1. an O vacancy near the interface of amorphous Al2O3 on ZnO(11-20), 0.6 Å into the ZnO from interface 2, at a site bonded to 1 Al + 3 Zn: TASK (remark: one site in one model; shallow levels aren't counted) stable charge with the Fermi level at the VBM of ZnO 2 e, stable charge with the Fermi level at the CBM of ZnO 0.00 e